crystal; system; method; result
wurtzite gallium(III) nitride; complex formed by Be substituting for Ga and Be at an interstitial site (Be_Ga–Be_i), charge +1, Cs symmetry, local vibrational mode: the 9th highest of 10, in a phonon gap; r²SCAN; "modal KE fraction (N neighbour, 1.59 Å from defect Be) 0.18; fraction of the mode's kinetic energy on an N atom 1.77 Å from the defect's Be (larger fraction of 2 such atoms) 0.15; fraction of the mode's kinetic energy on the defect Be atom that is closer to its nearest N 0.15; mode kinetic energy fraction on N at 1.77 Å from the defect Be atom (lower value of 2 such neighbors) 0.14; fraction of the mode's kinetic energy on the defect Be atom that is farther from its nearest N 0.06; modal KE fraction (N neighbour, 1.79 Å from defect Be) 0.05"
A-type lanthanum(III) oxide; complex formed by Al substituting for La and Al substituting for La (AlLa–AlLa), charge 0, Ci but nearly C2h symmetry, local vibrational mode: the 6th highest of 7, mostly of atoms other than the defect's Al and Al; r²SCAN; "fractional contribution to the mode's kinetic energy from the largest contributor of 4 oxygen atoms 1.77 Å from the defect's aluminum 0.18; kinetic energy distribution (KED) fraction for the 2nd most contributing of 4 O atoms located 1.77 Å from the defect Al 0.17; fraction of the mode's kinetic energy on an O atom 1.81 Å from the defect's Al (larger fraction of 2 such atoms) 0.17; mode kinetic energy fraction on O at 1.81 Å from the defect Al atom (lower value of 2 such neighbors) 0.17; fractional contribution to the mode's kinetic energy from the 3rd largest contributor of 4 oxygen atoms 1.77 Å from the defect's aluminum 0.14; fraction of the mode's kinetic energy on one O atom 1.77 Å from the defect Al (4th largest among 4 such O atoms) 0.14"